First-principles data

1. Li3Ag2F5 (Immm), +1.6% isotropic strain within the (001) plane: r2SCAN meta-GGA mean electron mass 0.93 electron masses